- Al3CuNiCo (P2/m, #10): PBE density 5.02 g/cm^3, signed distance to the hull of all other phases (positive above) 141 meV atom⁻¹, cohesive energy per atom 4.30 eV per atom, DOS at E_F 0.47 per eV per atom